Computed values

According to HISS, the (111) facet of Rb2ZrBr6 in #225 (t_film = 12.3 Å) has a computed band gap of 4.56 eV.
At the hybrid DFT (HSE06) level, the (110) facet of SrAu2Ge2 in #129 (t_film = 6.7 Å) shows a computed band gap of 0.00 eV.